Simulation summary

CSnTiV (P3m1), keeping the GaVCSn lattice | revPBE | density of states within about 0.2 eV of the Fermi energy: 0.904 states/eV per atom | average Fermi velocity: 1.903 10⁵ m/s